Computed values

crystal; symmetry; case; functional; strain perpendicular to the (0001) plane [%]
rhombohedral Nb2Hf3C5; #166; (0001) biaxial strain, ε = +2.4%; LDA; -1.437
rhombohedral Pb2TlCsF6; #146; (0001) biaxial strain, ε = +0.5%; PBE; -0.702